DFT results

Compound & Theory & d$_{min}$(C–Co), adsorbate C to surface Co [Å] & Longest intra-adsorbate C-C bond length [Å] \\
\hline
CH$_3$CH$_2$CHC/Co(0001) adsorption system & rev-vdW-DF2 & 1.87 & 1.53 \\